Calculated properties

Q: What does r2SCAN meta-GGA give for Cu2GaF6 [#58]?
A: The rms vibrational amplitude of copper along a single axis at T = 0 K is 0.049 Å, the rms vibrational amplitude of gallium along a single axis at T = 0 K is 0.041 Å and the rms vibrational amplitude of fluorine along a single axis at T = 0 K is 0.067 Å.